First-principles data

| formula | space group | case | method | E_surf [J m-2] |
|---|---|---|---|---|
| Fe3Rh | P4/mmm | (111)-oriented surface | r²SCAN | 2.4 |
| PdCu5Al2 | P4/mmm | (103)-oriented surface | r²SCAN | 1.6 |